First-principles data

Q: What does PBEsol give for Co₃Mn₂ [#166]?
A: The volume is 11.0 Å³/atom.

Q: What does rSCAN give for Pt₃MnSe₈ [#12]?
A: The magnetic moment is 0.26 μB/atom.